Relaxed structures from a DFT study of B on Al's site at the Al core of the 90° Shockley partial in AlAs (F-43m)

They can include metastable forms and reference structures, such as a clean host or a free molecule. Learned potentials proposed many of the starting structures, and made any amorphous part.

The defect in the dipole's cell (Al287As288B, charge +2), relaxed in r2SCAN:
576
Lattice="19.6482 -19.728 0.0167 22.0094 19.728 -0.0284 0 0 16.0645" pbc="T T T"
As 10.992 -10.264 0.02
As 17.979 -10.267 0.009
Al 20.302 -9.448 0.007
As 20.342 -6.986 0.014
As 27.232 -7.008 0.008
Al 22.662 -6.161 0.009
Al 29.541 -6.219 0.029
Al 8.634 -6.107 0.011
Al 15.722 -6.148 0.006
As 29.605 -3.752 0.023
As 15.855 -3.688 0.008
As 22.794 -3.698 0.011
Al 3.824 -2.869 0.003
Al 18.219 -2.87 0.013
Al 25.117 -2.867 -0.001
As 3.505 -0.411 0.015
As 18.572 -0.425 0.007
As 35.477 2.834 0.005
As 21.199 2.875 0.006
As 14.419 3.01 0.017
Al 23.53 3.715 0
Al 16.707 3.765 0.019
As 30.654 6.117 0.038
As 16.76 6.202 0.02
As 23.642 6.174 0.004
Al 12.172 6.989 0
Al 19.06 7.006 0.009
Al 25.972 6.992 0.007
Al 32.99 6.972 0.002
As 12.16 9.422 -0.002
As 19.072 9.456 0.011
As 26.01 9.46 0
Al 14.463 10.217 0.037
Al 21.373 10.285 -0.001
Al 28.337 10.288 0.01
As 21.33 12.746 -0.009
As 28.32 12.765 -0.011
Al 16.723 13.482 0
Al 23.637 13.569 -0.014
Al 30.637 3.633 0.1
As 14.433 12.662 0.079
Al 31.922 -3.021 0.234
Al 14.013 0.612 0.301
As 32.477 -0.612 0.744
Al 11.691 0.633 1.396
As 34.78 -0.617 1.746
As 12.259 -3.551 1.853
As 28.848 -0.476 1.948
Al 24.369 0.426 1.944
Al 39.334 0.438 1.948
As 22.014 19.309 1.946
As 16.984 -16.838 2.003
Al 19.296 -16.01 2.002
As 19.177 -13.554 2.009
As 26.073 -13.516 1.984
Al 14.479 -12.755 2.018
Al 21.486 -12.732 2.006
As 14.476 -10.272 2.017
As 21.453 -10.275 2.011
As 28.347 -10.289 1.995
Al 30.658 -9.524 2.018
Al 9.831 -9.399 2.03
Al 16.814 -9.444 2.019
Al 23.759 -9.448 2.01
As 30.646 -7.092 2.021
As 16.856 -6.972 2.03
As 23.791 -6.992 2.015
As 9.848 -6.899 2.017
Al 19.196 -6.159 2.024
Al 26.1 -6.188 2.012
Al 12.194 -6.049 1.951
As 5.053 -3.661 2.014
As 19.33 -3.695 2.034
As 26.197 -3.726 2.009
Al 35.151 -3.049 2.017
Al 21.673 -2.861 2.016
Al 28.503 -2.935 2.022
Al 7.379 -2.787 2.039
Al 14.711 -2.819 2.002
As 22.014 -0.41 2.001
Al 4.699 0.434 2.005
As 4.238 2.87 1.979
As 10.984 2.935 1.954
As 17.777 2.871 2.025
As 24.696 2.876 2
Al 34.199 3.589 2.017
Al 20.081 3.709 2.02
Al 27.063 3.681 2.006
Al 6.484 3.775 1.968
Al 13.251 3.808 1.997
As 34.151 6.086 2
As 13.306 6.237 2.021
As 20.185 6.166 2.017
As 27.144 6.151 2.011
Al 8.726 7 1.954
Al 15.617 6.994 2.029
Al 22.495 7.002 2.013
Al 29.489 6.962 2.049
As 15.619 9.435 2.04
As 22.529 9.465 2.009
As 29.519 9.452 2.018
Al 17.916 10.256 2.021
Al 24.846 10.292 2.007
As 17.873 12.709 2.018
As 24.821 12.76 1.996
Al 20.163 13.549 2.001
Al 27.142 13.596 1.999
As 20.044 16.009 1.982
Al 22.331 16.851 1.973
Al 32.937 -6.309 2.128
As 15.29 -0.43 2.104
As 7.115 -0.325 2.081
Al 17.561 0.413 2.057
As 31.767 2.783 2.155
As 32.893 -3.872 2.269
Al 31.079 0.412 2.48
As 11.787 -0.396 3.685
Al 11.193 -2.769 3.933
As 38.124 -0.421 3.898
Al 27.698 0.414 3.905
Al 35.742 0.421 3.878
As 20.447 -16.85 4.007
Al 22.742 -16.019 4.007
As 15.678 -13.556 4.021
As 22.634 -13.566 4.011
Al 18.006 -12.733 4.017
Al 24.927 -12.732 4.008
As 10.993 -10.271 4.03
As 17.98 -10.271 4.023
As 24.889 -10.287 4.015
Al 20.303 -9.452 4.021
Al 27.193 -9.498 4.007
Al 13.315 -9.391 4.015
As 27.19 -7.06 4.018
As 20.343 -6.991 4.027
As 13.334 -6.895 3.998
Al 29.504 -6.341 4.028
Al 22.661 -6.164 4.023
Al 15.698 -6.121 4.037
Al 8.683 -6.017 4.027
As 29.493 -3.922 4.013
As 36.287 -3.772 4.047
As 22.785 -3.704 4.023
As 8.715 -3.497 4.024
Al 3.799 -2.873 4.006
Al 18.186 -2.852 4.04
Al 25.105 -2.884 4.016
As 3.469 -0.418 3.954
As 25.394 -0.426 3.989
Al 1.138 0.427 3.962
Al 20.917 0.422 4.046
As 28.213 2.838 4.037
As 14.334 2.862 3.981
As 21.211 2.874 4.026
As 35.457 2.863 4.003
As 7.572 3.014 3.983
Al 16.634 3.691 4.021
Al 23.541 3.709 4.013
Al 37.798 3.709 3.978
Al 9.864 3.806 3.965
As 16.729 6.147 4.032
As 9.866 6.241 3.965
As 23.652 6.173 4.016
Al 12.165 7.023 4.021
Al 19.034 6.974 4.023
Al 25.981 6.999 4.016
Al 32.992 6.963 4.015
As 19.06 9.43 4.023
As 12.156 9.455 4.025
As 26.025 9.472 4.011
Al 21.361 10.269 4.016
Al 28.355 10.315 4.018
As 21.321 12.73 4.007
As 28.363 12.804 4.002
Al 16.726 13.499 4.034
Al 23.626 13.557 4
As 23.506 16.018 3.982
Al 18.883 16.852 3.979
As 15.799 -3.653 4.056
As 18.572 -0.41 4.111
Al 14.088 0.393 4.061
As 30.65 6.111 4.08
Al 14.471 10.211 4.054
As 14.452 12.645 4.095
Al 8.067 0.62 4.228
Al 30.623 3.627 4.15
Al 31.703 -3.045 4.272
As 31.187 -0.626 4.806
Al 10.371 0.621 5.39
As 28.875 -0.623 5.784
As 34.812 -0.479 5.919
Al 39.3 0.424 5.915
As 10.991 2.945 5.935
As 22.005 19.314 5.932
As 16.961 -16.849 6.015
Al 19.279 -16.02 6.015
As 19.168 -13.562 6.025
As 26.066 -13.518 6.028
Al 14.511 -12.707 6.03
Al 21.48 -12.741 6.022
As 21.448 -10.284 6.029
As 28.342 -10.269 6.021
As 14.485 -10.23 6.027
Al 23.755 -9.46 6.026
Al 30.653 -9.497 6.049
Al 9.829 -9.408 6.038
Al 16.825 -9.432 6.031
As 16.863 -6.968 6.035
As 23.778 -7.008 6.032
As 9.842 -6.913 6.03
Al 19.202 -6.157 6.036
Al 26.09 -6.225 6.033
Al 12.184 -6.056 6.029
As 26.161 -3.772 6.031
As 5.005 -3.71 6.008
As 19.333 -3.698 6.04
As 12.238 -3.564 6.037
Al 28.468 -3.044 6.011
Al 21.675 -2.866 6.035
Al 35.129 -2.944 6.036
Al 7.313 -2.823 6.003
As 6.736 -0.422 6.014
Al 4.467 0.419 6.011
Al 24.345 0.436 6.019
As 4.215 2.877 6.005
As 17.743 2.863 6.036
As 24.677 2.884 6.029
Al 13.279 3.734 5.99
Al 20.063 3.693 6.028
Al 27.032 3.701 6.023
Al 34.279 3.701 6.047
Al 6.476 3.769 6.001
As 13.3 6.18 6.012
As 20.174 6.154 6.031
As 27.133 6.165 6.03
As 34.199 6.167 6.022
Al 8.714 7.023 5.978
Al 15.604 6.976 6.039
Al 22.488 6.986 6.023
As 22.52 9.448 6.023
As 29.512 9.461 6.032
Al 17.914 10.238 6.032
Al 24.837 10.27 6.018
As 17.879 12.688 6.03
As 24.8 12.734 6.007
Al 20.161 13.551 6.013
Al 27.118 13.559 6.002
As 20.039 16.014 5.991
Al 22.325 16.854 5.984
As 30.645 -7.062 6.058
Al 32.947 -6.298 6.114
Al 14.654 -2.795 6.08
As 22.02 -0.418 6.053
Al 17.359 0.421 6.098
Al 29.475 6.981 6.064
As 15.614 9.42 6.059
As 32.912 -3.858 6.199
As 14.958 -0.347 6.225
As 31.948 2.836 6.173
Al 32.598 0.456 6.487
As 10.22 -0.378 7.718
Al 10.834 -2.767 7.95
Al 7.923 0.431 7.942
Al 27.941 0.418 7.92
Al 35.966 0.399 7.881
Al 9.873 3.802 7.914
As 20.432 -16.853 8.027
Al 22.726 -16.015 8.021
As 15.68 -13.551 8.037
As 22.635 -13.559 8.032
Al 18.007 -12.73 8.036
Al 24.924 -12.703 8.026
As 17.979 -10.267 8.04
As 24.904 -10.257 8.037
Al 27.217 -9.47 8.04
Al 13.318 -9.401 8.044
Al 20.303 -9.449 8.038
As 20.343 -6.987 8.044
As 27.235 -7.015 8.046
As 13.349 -6.911 8.038
Al 22.663 -6.162 8.041
Al 8.61 -6.137 8.036
Al 15.711 -6.138 8.047
As 36.28 -3.797 8.024
As 8.522 -3.674 8.021
As 22.795 -3.699 8.041
Al 3.799 -2.886 8.018
Al 25.119 -2.87 8.031
As 3.401 -0.437 8.029
As 25.557 -0.423 7.962
As 38.273 -0.433 7.961
Al 1.071 0.418 8.01
Al 20.869 0.422 8.041
As 35.477 2.834 8.038
As 7.631 2.888 7.974
As 21.188 2.871 8.043
As 28.245 2.858 8.008
As 14.396 2.995 8.03
Al 23.522 3.709 8.035
Al 37.8 3.714 8.009
Al 16.686 3.75 8.045
As 9.858 6.229 7.981
As 16.752 6.191 8.049
As 23.634 6.168 8.037
Al 12.169 6.996 8.011
Al 19.052 6.997 8.04
Al 25.965 6.983 8.039
Al 32.991 6.975 8.034
As 12.16 9.429 8.027
As 19.066 9.448 8.044
As 26 9.448 8.032
Al 21.367 10.276 8.031
Al 28.328 10.27 8.04
As 21.32 12.736 8.023
As 28.3 12.739 8.019
Al 16.724 13.483 8.031
Al 23.626 13.555 8.014
As 23.502 16.016 7.998
Al 18.886 16.83 8.004
As 10.991 -10.26 8.052
Al 29.542 -6.221 8.062
As 29.608 -3.753 8.056
As 15.833 -3.678 8.055
Al 18.201 -2.868 8.054
As 18.529 -0.421 8.073
Al 30.638 3.634 8.132
As 30.655 6.118 8.07
Al 14.464 10.222 8.066
As 14.433 12.666 8.111
Al 31.924 -3.021 8.266
Al 13.962 0.602 8.341
As 32.481 -0.611 8.776
Al 11.612 0.683 9.436
As 34.784 -0.618 9.778
As 10.982 2.995 9.916
Al 6.491 3.755 9.95
As 16.978 -16.842 10.037
Al 19.288 -16.011 10.037
As 19.174 -13.555 10.042
As 26.073 -13.535 10.024
Al 14.478 -12.756 10.047
Al 21.482 -12.732 10.038
As 14.476 -10.271 10.044
As 21.453 -10.276 10.043
As 28.348 -10.307 10.047
Al 16.815 -9.446 10.05
Al 23.759 -9.448 10.044
As 23.792 -6.993 10.047
As 9.844 -6.9 10.047
Al 26.102 -6.191 10.046
Al 12.175 -6.002 10.02
As 5.007 -3.7 10.041
As 26.2 -3.728 10.04
As 12.214 -3.468 9.964
Al 21.674 -2.864 10.046
As 28.852 -0.477 9.978
As 6.918 -0.425 10.002
As 22.013 -0.413 10.031
Al 4.539 0.423 10.008
Al 24.369 0.425 9.974
Al 39.32 0.434 9.992
As 4.231 2.873 10.011
As 24.695 2.874 10.031
Al 34.199 3.588 10.05
Al 27.062 3.679 10.038
Al 13.257 3.836 9.998
As 27.143 6.149 10.043
As 34.151 6.086 10.032
As 13.303 6.256 10.042
Al 8.73 6.98 10.01
Al 22.485 6.992 10.046
As 22.518 9.454 10.042
Al 24.835 10.276 10.039
As 24.801 12.74 10.028
Al 20.159 13.545 10.034
Al 27.12 13.563 10.027
As 20.037 16.005 10.015
Al 22.322 16.846 10.005
As 21.995 19.303 10
Al 30.657 -9.53 10.051
Al 9.832 -9.401 10.062
As 30.645 -7.098 10.056
As 16.858 -6.976 10.059
Al 19.198 -6.162 10.054
As 19.333 -3.699 10.062
Al 35.152 -3.051 10.05
Al 7.334 -2.879 10.054
Al 28.505 -2.937 10.054
Al 14.686 -2.822 10.053
Al 17.489 0.412 10.121
As 17.753 2.865 10.06
Al 20.066 3.701 10.055
As 20.173 6.158 10.051
Al 15.617 6.999 10.054
Al 29.489 6.96 10.081
As 15.617 9.437 10.071
As 29.518 9.449 10.05
Al 17.914 10.255 10.052
As 17.87 12.707 10.051
Al 32.936 -6.311 10.161
As 15.174 -0.418 10.197
As 31.768 2.783 10.187
As 32.893 -3.874 10.302
Al 31.082 0.411 10.511
As 38.119 -0.424 11.943
Al 27.702 0.414 11.934
Al 35.738 0.418 11.915
As 20.447 -16.852 12.042
Al 22.738 -16.014 12.038
As 15.678 -13.561 12.05
As 22.63 -13.564 12.046
Al 18.004 -12.736 12.049
Al 24.922 -12.736 12.038
As 24.888 -10.29 12.048
Al 27.193 -9.502 12.048
Al 13.316 -9.399 12.043
As 13.341 -6.902 12.025
As 29.493 -3.925 12.046
As 8.684 -3.525 12.05
Al 3.789 -2.888 12.043
Al 25.108 -2.882 12.044
As 3.455 -0.429 12.024
As 25.4 -0.426 12.015
Al 1.121 0.424 12.017
Al 7.568 0.638 12.03
As 14.306 2.894 12.009
As 35.455 2.861 12.037
As 7.617 3.019 12.009
Al 9.949 3.717 11.974
Al 23.54 3.707 12.043
Al 37.796 3.705 12.012
As 9.875 6.162 12.027
As 23.649 6.171 12.048
Al 25.979 6.995 12.048
Al 32.992 6.962 12.048
As 26.021 9.468 12.044
As 21.316 12.726 12.042
As 28.352 12.796 12.034
Al 23.621 13.551 12.034
As 23.497 16.012 12.017
Al 18.881 16.848 12.015
As 10.993 -10.271 12.064
As 17.981 -10.275 12.053
Al 20.303 -9.454 12.052
As 27.19 -7.064 12.055
As 20.346 -6.995 12.056
Al 29.503 -6.344 12.062
Al 22.662 -6.164 12.053
Al 15.706 -6.128 12.068
Al 8.676 -6.047 12.057
As 36.285 -3.777 12.081
As 15.811 -3.661 12.082
As 22.789 -3.706 12.052
Al 18.195 -2.86 12.069
Al 11.113 -2.701 12.055
As 18.566 -0.416 12.135
As 11.442 -0.201 12.071
Al 20.915 0.42 12.071
Al 13.975 0.462 12.147
As 28.215 2.838 12.068
As 21.207 2.872 12.055
Al 16.633 3.695 12.061
As 16.719 6.148 12.064
As 30.65 6.111 12.113
Al 12.161 7.006 12.053
Al 19.029 6.972 12.058
As 12.149 9.439 12.06
As 19.054 9.427 12.056
Al 14.466 10.2 12.087
Al 21.357 10.265 12.051
Al 28.352 10.306 12.051
As 14.448 12.636 12.129
Al 16.722 13.494 12.068
Al 30.624 3.627 12.183
Al 31.703 -3.047 12.305
As 31.187 -0.627 12.838
As 28.875 -0.623 13.815
B 10.954 0.701 13.845
As 16.963 -16.849 14.049
As 14.491 -10.244 14.049
As 5.013 -3.698 14.047
As 12.273 -3.591 14.04
Al 28.467 -3.043 14.043
Al 7.335 -2.865 14.034
As 34.807 -0.482 13.954
Al 4.532 0.429 14.037
Al 24.355 0.438 14.043
Al 39.303 0.424 13.959
As 10.991 2.745 13.996
As 4.235 2.879 14.029
Al 8.728 6.999 14.024
As 24.807 12.742 14.041
Al 20.159 13.548 14.047
Al 27.127 13.566 14.039
As 20.04 16.013 14.026
Al 22.328 16.854 14.024
As 22.013 19.314 13.99
Al 19.281 -16.02 14.051
As 19.166 -13.563 14.059
As 26.072 -13.52 14.053
Al 14.513 -12.717 14.059
Al 21.477 -12.74 14.057
As 21.445 -10.283 14.062
As 28.347 -10.289 14.055
Al 23.75 -9.458 14.055
Al 30.653 -9.505 14.085
Al 9.83 -9.41 14.073
Al 16.828 -9.44 14.061
As 30.644 -7.069 14.092
As 16.873 -6.978 14.062
As 23.776 -7.006 14.063
As 9.844 -6.911 14.065
Al 32.945 -6.302 14.148
Al 19.209 -6.163 14.065
Al 26.087 -6.22 14.063
Al 12.195 -6.083 14.055
As 26.159 -3.768 14.062
As 19.345 -3.705 14.066
Al 21.683 -2.868 14.063
Al 35.126 -2.947 14.07
Al 14.681 -2.798 14.104
As 6.889 -0.413 14.065
As 22.034 -0.42 14.07
Al 17.367 0.42 14.119
As 17.743 2.864 14.069
As 24.681 2.885 14.058
Al 13.296 3.712 14.051
Al 20.066 3.695 14.059
Al 27.034 3.703 14.054
Al 34.277 3.699 14.08
Al 6.489 3.773 14.056
As 13.274 6.156 14.053
As 20.175 6.156 14.063
As 27.135 6.167 14.063
As 34.198 6.165 14.055
Al 15.592 6.957 14.077
Al 22.49 6.989 14.056
Al 29.476 6.982 14.098
As 15.604 9.405 14.093
As 22.523 9.452 14.056
As 29.512 9.463 14.066
Al 17.907 10.23 14.066
Al 24.841 10.276 14.052
As 17.876 12.682 14.063
As 32.91 -3.862 14.233
As 14.957 -0.342 14.235
As 31.946 2.835 14.206
Al 32.594 0.455 14.521
As 10.352 -0.307 15.545
Al 10.896 -2.768 15.917
Al 35.963 0.4 15.914
As 13.37 -6.95 16.047
As 25.557 -0.42 15.994
As 38.268 -0.434 15.995
Al 1.136 0.423 16.041
Al 27.94 0.419 15.952
Al 8.031 0.506 16.028
As 7.638 2.926 16.03
As 28.244 2.859 16.041
Al 9.915 3.74 16.017
Al 37.801 3.714 16.043
As 9.879 6.18 16.009
As 23.523 16.032 16.032
Al 18.886 16.829 16.038
As 20.448 -16.852 16.055
Al 22.741 -16.018 16.061
As 15.68 -13.552 16.071
As 22.638 -13.561 16.061
Al 18.007 -12.73 16.071
Al 24.923 -12.7 16.057
As 24.902 -10.254 16.062
Al 27.213 -9.461 16.062
Al 13.326 -9.427 16.066
As 36.28 -3.798 16.057
As 8.562 -3.625 16.064
Al 20.898 0.424 16.056
